DFT results

compound	space group	system	method	remark	conduction band minimum below the vacuum level [eV]	expt.
HfSiO4	I41/amd	(110) surface, 4.7 Å film	PBE	-	3.89	-
(001) α-cristobalite germanium dioxide surface	-	11.0 Å thick	PBE	-	6.04	-
Hf2TiS3Se3	Cm	freestanding sheet, 1-layer	rev-vdW-DF2	-	5.58	-
3R-MoS2	R3m	sheet, 2 layers	LDA	doubtful	4.46	MoS2 (P63/mmc): electron affinity 4 eV
Zn2PBr	R3m	freestanding sheet, 2L	r2SCAN	-	3.76	-
(010) KNa2Cl3 surface	Immm	14.8 Å thick	PBE+D3	-	1.43	-
PbSn3O4	P4mm	freestanding sheet, 2L	PBE+D3(BJ)	doubtful	2.57	-
Sc3AlN4	P21/m	(010) surface, 7.7 Å film	PBEsol	-	2.99	-
Sb2SeTe2	R3m	freestanding sheet, 1-layer	PBE+D3(BJ)	doubtful	4.56	-
CsKO	F-43m	(110) surface, 4.7 Å film	HSE06@PBE	-	1.11	-
MgTiO3	-	sheet	HSE06	-	1.14	-
Na2H6SnO6	R-3	freestanding sheet, 1-layer	LDA	-	2.38	-
TiGeCSi	P3m1	(11-20) surface, 5.4 Å film	PBE	-	4.12	-
SnZrO4	-	freestanding sheet	HSE06	-	4.84	-
2H-tungsten ditelluride	-	freestanding sheet, 1-layer	rev-vdW-DF2	-	3.78	-
(100) ordered Hf0.5Zr0.5O2 surface	P2_1	15.3 Å thick	PBE	-	3.72	-
(010) SnSi5 surface	Imm2	11.9 Å layer with hydrogen surface passivation	LAK	-	3.39	-
(0001) Mg2Pt3O8 surface	R-3m	14.5 Å thick	PBEsol	-	5.41	-
(10-10) lead sulfide surface	P6_3mc	14.2 Å thick	PBE	-	4.23	PbS (Fm-3m): electron affinity 4.6 eV (300 K)
(100) NaAlSi surface	P4/nmm	8.1 Å thick	LDA	-	3.47	-
SrZnPF	-	(100)-oriented slab, around 8 angstroms thick, outermost zinc swapped out for cadmium	PBE	-	3.05	-
CuInTe2	I-42d	(110) surface, 4.3 Å film	PBE	-	3.73	-
indium sulfide	R-3m	freestanding sheet, 2L	r²SCAN+D3(BJ)	-	5.82	-
MoSSe	P6_3mc	freestanding sheet, 1-layer	r2SCAN	doubtful	4.46	-